Simulation summary

Task: estimate the DFT (r2SCAN) result for BaLaCuO<sub>2</sub>(BO<sub>3</sub>) (P4bm).
Answer: calculated energy gap 0.5 eV

Q: What does hybrid DFT (HSE06) give for CuBe<sub>2</sub>GaTe<sub>4</sub> (I-4)?
A: The calculated energy gap is 1.6 eV.

Q: What does r2SCANh give for Sc2GeTe4 (C2/m)?
A: The calculated energy gap is 0.9 eV.

Q: What does DD-RSH-CAM with spin-orbit coupling give for VSb3O7 (P-1)?
A: The calculated energy gap is 4.5 eV.